Crystal  Space group  Case  Functional  Remark  Result
Ti7V  P-6m2  +2% biaxial strain in the (0001) plane, other dimensions held  MACE-MPA-0 (machine-learned potential)  -  strain energy per atom 12.82 meV atom⁻¹; mean in-plane stress (negative in compression) 5.879 GPa
ZrNbMoN3  P2_1/m  uniaxial [001] strain of +2%  MACE-MPA-0 (machine-learned potential)  doubtful: it relaxed to a cell whose proportions differ from the given one's by over 8%  strain energy per atom 4.214 meV atom⁻¹; σ_uniaxial (tensile > 0) 6.071 GPa
Sn2GeTe3  P-3m1  +3.6% [1-100]/[11-20] shear strain  PBE  -  strain energy per atom 4.212 meV atom⁻¹; τ 1.199 GPa
lutetium fluoride (LuF3)  P-3m1  uniaxial [0001] strain of -1.2%  SevenNet-0 (machine-learned potential)  -  strain energy per atom 1.939 meV atom⁻¹; σ_uniaxial (tensile > 0) -3.841 GPa
In2AlGaO6  R3  biaxial ε_∥ = -2%, (0001) plane  PET-OMat-S (machine-learned potential)  -  strain energy per atom 10.99 meV atom⁻¹; mean in-plane stress (negative in compression) -8.184 GPa
In2ScAlN4  Pm  biaxial ε_∥ = +2%, (100) plane  PET-OMAD-S (machine-learned potential)  -  strain energy per atom 9.411 meV atom⁻¹; mean in-plane stress (negative in compression) 5.311 GPa
Li6O2ClBr  P4/mmm  +1% biaxial strain in the (001) plane  r2SCAN  -  strain energy per atom 0.786 meV atom⁻¹; mean in-plane stress (negative in compression) 1.041 GPa
LaLuO3  P21/m  +2.4% biaxial strain in the (100) plane  PET-OMat-S+D3(BJ) (machine-learned potential)  -  strain energy per atom 11.14 meV atom⁻¹; mean in-plane stress (negative in compression) 4.995 GPa
CuP2BiSe6  P-31c  uniaxial [11-20] strain of +1.5%  PBE+D3(BJ)  -  strain energy per atom 0.797 meV atom⁻¹; σ_uniaxial (tensile > 0) 0.760 GPa
Zn3S2Se  Cc  uniaxial [100] strain of -1.6%  Stillinger-Weber (force field)  -  strain energy per atom 1.654 meV atom⁻¹; σ_uniaxial (tensile > 0) -1.561 GPa
Ca2ZnO3  Immm  +3.6% biaxial strain in the (001) plane, other dimensions held  PET-OMat-S (machine-learned potential)  -  strain energy per atom 26.68 meV atom⁻¹; mean in-plane stress (negative in compression) 8.553 GPa
Bi2RuFeO6  R3  uniaxial [0001] strain of -1.6%  CHGNet 0.3.0 (machine-learned potential)  -  strain energy per atom 0.613 meV atom⁻¹; σ_uniaxial (tensile > 0) -0.906 GPa
TiZr2Ta5Si4  Cmm2  uniaxial [010] strain of -2%  PET-MAD-S 1.6 (machine-learned potential)  -  strain energy per atom 5.747 meV atom⁻¹; σ_uniaxial (tensile > 0) -5.421 GPa
w-boron nitride  P6_3mc  biaxial ε_∥ = +1.5%, (10-10) plane  GFN1-xTB (tight binding)  -  strain energy per atom 8.125 meV atom⁻¹; mean in-plane stress (negative in compression) 14.31 GPa
TaNb2N3  Cm  biaxial ε_∥ = +1.5%, (001) plane  PET-OMAD-S (machine-learned potential)  -  strain energy per atom 8.555 meV atom⁻¹; mean in-plane stress (negative in compression) 8.586 GPa
3R-ScCuO2  -  uniaxial [0001] strain of -1.2%  PBEsol  -  strain energy per atom 1.817 meV atom⁻¹; σ_uniaxial (tensile > 0) -3.722 GPa
NbWO4  Cmmm  uniaxial [010] strain of -0.8%  PET-OMAD-S (machine-learned potential)  -  strain energy per atom 1.152 meV atom⁻¹; σ_uniaxial (tensile > 0) -4.126 GPa
M'-gadolinium tantalate  -  +4.5% (100) biaxial strain, out-of-plane dimension fixed  SevenNet-l3i5 (machine-learned potential)  -  strain energy per atom 40.40 meV atom⁻¹; mean in-plane stress (negative in compression) 9.661 GPa
Hf2ZrTiN4  R3m  uniaxial [11-20] strain of +1%  SevenNet-0 (machine-learned potential)  -  strain energy per atom 0.791 meV atom⁻¹; σ_uniaxial (tensile > 0) 2.277 GPa
FeSbO4  F222  +2.4% biaxial strain in the (100) plane, other dimensions held  r2SCAN  -  strain energy per atom 16.26 meV atom⁻¹; mean in-plane stress (negative in compression) 8.333 GPa
rutile titanium dioxide  -  uniaxial [001] strain of -1%  rSCAN  -  strain energy per atom 1.525 meV atom⁻¹; σ_uniaxial (tensile > 0) -4.193 GPa
CHfSiO6  P1  +2% biaxial strain in the (100) plane  PBEsol  -  strain energy per atom 6.722 meV atom⁻¹; mean in-plane stress (negative in compression) 4.644 GPa
Sc3GaAl2N6  Amm2  +1.2% biaxial strain in the (100) plane  PET-OMat-S+D3(BJ) (machine-learned potential)  -  strain energy per atom 3.766 meV atom⁻¹; mean in-plane stress (negative in compression) 4.118 GPa
B20 cobalt monosilicide  -  biaxial ε_∥ = +1%, (001) plane  PBE  -  strain energy per atom 2.531 meV atom⁻¹; mean in-plane stress (negative in compression) 3.799 GPa
RhPt  R-3m  -1.6% biaxial strain in the (0001) plane  r2SCAN  doubtful  strain energy per atom 11.11 meV atom⁻¹
indium monotelluride (InTe)  I4/mcm  +3% (001) biaxial strain, out-of-plane dimension fixed  SevenNet-l3i5 (machine-learned potential)  -  strain energy per atom 5.929 meV atom⁻¹; mean in-plane stress (negative in compression) 0.853 GPa
CoNi2GeAl2  P4mm  uniaxial [110] strain of +2.4%  PET-OMat-S (machine-learned potential)  -  strain energy per atom 3.003 meV atom⁻¹; σ_uniaxial (tensile > 0) 3.335 GPa
ordered Si0.5Ge0.25Sn0.25  Pmm2  biaxial ε_∥ = -2.4%, (001) plane  SevenNet-l3i5 (machine-learned potential)  -  strain energy per atom 9.941 meV atom⁻¹; mean in-plane stress (negative in compression) -2.731 GPa
GeSi5  C2/m  uniaxial [010] strain of -3%  Tersoff (force field)  -  strain energy per atom 8.131 meV atom⁻¹; σ_uniaxial (tensile > 0) -4.132 GPa
δ1-molybdenum mononitride  -  biaxial ε_∥ = -3%, (0001) plane  PET-OMat-S (machine-learned potential)  -  strain energy per atom 33.71 meV atom⁻¹; mean in-plane stress (negative in compression) -19.13 GPa
K2TaSbO6  P4/mmm  uniaxial [110] strain of +2%  r2SCAN  -  strain energy per atom 4.448 meV atom⁻¹; σ_uniaxial (tensile > 0) 5.881 GPa
Ti4GeSi7  C2  +3% uniaxial strain along [001]  PBEsol  -  strain energy per atom 10.56 meV atom⁻¹; σ_uniaxial (tensile > 0) 8.028 GPa